{"formula": "La₂ZnNiO₆", "sg": "R-3, No. 148", "xc": "r2SCAN+U", "ρ [g/cm³]": 7.19, "E_compound − E_competing phases [meV atom⁻¹]": 2}
{"formula": "LuZr", "sg": "P-6m2, No. 187", "xc": "r²SCAN", "ρ [g/cm³]": 8.57, "E_compound − E_competing phases [meV atom⁻¹]": 57, "cohesive energy of the solid [eV/atom]": 4.95, "D(EF) [per eV per atom]": 1.36}
{"formula": "HgCd₂O₃", "sg": "R-3m, No. 166", "xc": "r²SCAN", "ρ [g/cm³]": 8.68, "E_compound − E_competing phases [meV atom⁻¹]": 7, "cohesive energy of the solid [eV/atom]": 2.83}
{"formula": "Mg₃MoO₆", "sg": "R-3, No. 148", "xc": "r²SCAN", "ρ [g/cm³]": 4.07, "E_compound − E_competing phases [meV atom⁻¹]": 61, "cohesive energy of the solid [eV/atom]": 5.40}
{"formula": "beta-Sr2SiO4", "sg": "P21/c", "xc": "r²SCAN", "ρ [g/cm³]": 4.54, "E_compound − E_competing phases [meV atom⁻¹]": -59, "cohesive energy of the solid [eV/atom]": 6.10, "expt.": "Sr2SiO4 (phase not stated): density = 4.5 g/cm³"}
{"formula": "CrGe2", "sg": "I4/mmm", "case": "no spin", "xc": "r²SCAN", "ρ [g/cm³]": 8.02, "cohesive energy of the solid [eV/atom]": 3.54, "D(EF) [per eV per atom]": 0.075}
{"formula": "TaGa", "sg": "P4/mmm, No. 123", "xc": "r²SCAN", "ρ [g/cm³]": 12.78, "E_compound − E_competing phases [meV atom⁻¹]": 169, "cohesive energy of the solid [eV/atom]": 5.55, "D(EF) [per eV per atom]": 0.40}
{"formula": "Ti₅NbC₃", "sg": "C2/m, No. 12", "xc": "r²SCAN", "ρ [g/cm³]": 5.10, "E_compound − E_competing phases [meV atom⁻¹]": 42, "cohesive energy of the solid [eV/atom]": 6.57, "D(EF) [per eV per atom]": 0.56}